4H-SiC, antisite Si on the C sublattice adjacent to a F interstitial defect, lowest formation energy configuration for each q by HSE06 (remark: not checked against measurements) → ΔE^f (q = +1, E_F = E_v, hydrostatic, ΔV/V_0 = -1.5%) 489 meV, ΔE^f (q = +1, E_F = E_v, hydrostatic, ΔV/V_0 = +1.5%) -478 meV, formation enthalpy change of the defect in charge state +1 with -2% equibiaxial strain in the (001) plane, Fermi energy at the valence-band edge 1055 meV, formation enthalpy change of the defect in charge state +1 with +2% equibiaxial strain in the (001) plane, Fermi energy at the valence-band edge -844 meV, E_form(ε = -1%) − E_form(ε = 0), uniaxial σ ∥ [100], q = +1, E_F = E_V, lowest-energy orientation 249 meV, E_form(ε = +1%) − E_form(ε = 0), uniaxial σ ∥ [100], q = +1, E_F = E_V, lowest-energy orientation -169 meV